First-principles data

| crystal | space group | theory | result |
|---|---|---|---|
| rhombohedral Cd2Zn2TeSe3 | No. 160 | MACE-MPA-0+D3(BJ) (machine-learned potential) | elastic constant C44 11.68 GPa; highest zone-centre vibration of the computed cell 218.7 cm⁻¹; Poisson's ratio (Hill average) 0.363; longitudinal speed of sound in a polycrystal 3.482 km/s; transverse speed of sound in a polycrystal 1.615 km/s; elastic Debye temperature 180.2 K |
| orthorhombic Al4PN2As | No. 38 | DFT (PBE) | density of states within about 0.4 eV of the Fermi level 0.125 states/eV per atom; energy of mixing from Al4P3As and Al4N3As in the Amm2 structure 76.84 meV/atom |